Calculated properties

Q: What does r²SCAN+rVV10 give for CuVO4 [Imma, No. 74]?
A: The electric field gradient V_zz at Cu is -21.5 ×10²¹ V/m², the EFG asymmetry (Cu) is 0.19, the unsigned quadrupole coupling constant (QCC) of Cu is 115 MHz, the frequency of the uppermost Cu NQR line is 57.6 MHz, the electric field gradient V_zz at V is -5.70 ×10²¹ V/m² and the EFG asymmetry (V) is 0.20.

Task: estimate the r2SCAN result for CaTiPt2Zn [I-4m2, No. 119].
Answer: stiffness coefficient c11 129 GPa, stiffness coefficient c12 92.0 GPa, stiffness coefficient c13 104 GPa, stiffness coefficient c33 193 GPa, stiffness coefficient c44 21.7 GPa and stiffness coefficient c66 44.6 GPa

Q: What does r²SCAN+SOC give for NASICON-type AgSn2(PO4)3?
A: The hole-band spin splitting is 0.00 meV, the valence-band spin-splitting constant is 0.00 eV Å, the conduction-electron spin splitting is 0.00 meV and the conduction-band spin-splitting coefficient α is 0.00 eV Å.

Q: What does r²SCAN+rVV10 give for K2NdAcTe4 [P2/m, No. 10]?
A: The minimum Nd–Te interatomic distance is 3.20 Å, the minimum Ac–Te interatomic distance is 3.31 Å and the minimum K–Te interatomic distance is 3.48 Å.

Q: What does r2SCAN give for SrPt4B [P6/mmm]?
A: The perceptual lightness L* is 80, the CIELAB a* (+ red, − green) is -1, the CIELAB b* is 7 and the C* (CIELAB color) is 7.

Task: estimate the r2SCAN result for NbPd8Cu2 [C2/m].
Answer: perceptual lightness L* 85, CIELAB a* (+ red, − green) 1, CIELAB b* 3 and C* (CIELAB color) 3

Task: estimate the r2SCAN result for Ni2Zn [C2/m].
Answer: electric field gradient V_zz at Zn -1.16 ×10²¹ V/m², EFG asymmetry (Zn) 0.45, unsigned quadrupole coupling constant (QCC) of Zn 3.43 MHz and frequency of the uppermost Zn NQR line 0.991 MHz

Q: What does r²SCAN+rVV10 give for La3Pd2Sb4 [C2/m, No. 12]?
A: The DOS(E_F) (with SOC) is 0.33 per eV per atom.

Task: estimate the r2SCAN result for BaLaNi2Ge4 [Amm2, No. 38].
Answer: E_f -0.63 eV atom⁻¹

Q: What does HSE06 give for RbAuSb [Imma, No. 74]?
A: The calculated fundamental gap including spin–orbit effects is 0.00 eV.

Q: What does r2SCAN give for Ti2TaZn6 [P6/mmm]?
A: The shortest Zn–Zn distance is 2.43 Å, the minimum Ta–Zn interatomic distance is 2.84 Å and the minimum Ti–Zn interatomic distance is 2.84 Å.

Q: What does r²SCAN+U+rVV10 give for Fe2PdI8 [C2/m, No. 12]?
A: The net magnetic moment μ is 0.00 μB/atom.

Task: estimate the r²SCAN+rVV10 result for Li4Tb3ErTe8 [R-3m].
Answer: electron band mass 0.42 m_0

Task: estimate the r2SCAN result for Ca5V3O12F (calcium vanadate fluoride) [P-1, No. 2].
Answer: ⟨q_Bader⟩(Ca) 1.65 e, ⟨q_Bader⟩(V) 2.23 e, ⟨q_Bader⟩(O) -1.17 e and ⟨q_Bader⟩(F) -0.85 e

Task: estimate the r²SCAN+rVV10 result for ordered Cs0.5K0.375Na0.125Br [R-3m, No. 166].
Answer: ⟨q_Bader⟩(Cs) 0.83 e, ⟨q_Bader⟩(K) 0.84 e, ⟨q_Bader⟩(Na) 0.89 e and ⟨q_Bader⟩(Br) -0.84 e

Q: What does r²SCAN+U give for K3Zn2NiF9 [P-3m1, No. 164]?
A: The E_f is -2.79 eV atom⁻¹.

Task: estimate the r²SCAN+rVV10 result for MnNbSe4 [C2/m].
Answer: net magnetic moment μ 0.66 μB/atom

Q: What does r2SCAN give for Zr3Pd4Cu2 [C2/m]?
A: The stiffness coefficient c44 is 69.9 GPa, the stiffness coefficient c55 is 52.2 GPa, the stiffness coefficient c66 is 78.2 GPa, the stiffness coefficient c15 is 11.2 GPa, the stiffness coefficient c25 is -6.5 GPa and the stiffness coefficient c35 is 3.7 GPa.

Task: estimate the r2SCAN result for Ca3SeO6 [R-3, No. 148].
Answer: Pugh's ratio B/G 2.26, longitudinal speed of sound 7.06 km s⁻¹, shear-wave speed c_s 3.72 km s⁻¹, average acoustic velocity 4.16 km s⁻¹, Debye temperature (Θ_D) 526 K and κ_L,min 1.5 W/m·K

Q: What does r2SCAN give for IrCu7Zn4 [P-1, No. 2]?
A: The DOS(E_F) (with SOC) is 0.29 per eV per atom and the atomization energy per atom with SOC is 3.37 eV atom⁻¹.

Q: What does r2SCAN give for NaCdF3 [R3c, No. 161]?
A: The effective mass of conduction electrons within the a–b plane is 0.53 m_0 and the electron effective mass along [001] is 0.51 m_0.

Q: What does r²SCAN+rVV10 give for C14H14Cl2N2O4Zn [C2/c]?
A: The unsigned quadrupole coupling constant (QCC) of Zn is 5.67 MHz, the frequency of the uppermost Zn NQR line is 1.66 MHz, the electric field gradient V_zz at Cl is 10.1 ×10²¹ V/m², the EFG asymmetry (Cl) is 0.36, the unsigned quadrupole coupling constant (QCC) of Cl is 20.0 MHz and the frequency of the uppermost Cl NQR line is 10.2 MHz.

Q: What does r2SCAN give for Nb6Cr7 [R-3m]?
A: The E_f is 0.16 eV atom⁻¹.

Task: estimate the r2SCAN result for CeAl2 [Fd-3m].
Answer: intensity reflection coefficient at 450 nm 56 %, intensity reflection coefficient at 550 nm 58 %, intensity reflection coefficient at 633 nm 53 % and intensity reflection coefficient at 650 nm 54 %